Simulation summary

GaIn$_{3}$S$_{2}$Se$_{4}$ (P1)
functional: r2SCAN+SOC
remark: doubtful: it includes the strain energy of another functional's geometry
energy of mixing from Ga2SSe2 and In2SSe2 in the Imm2 structure: 2.635 meV/atom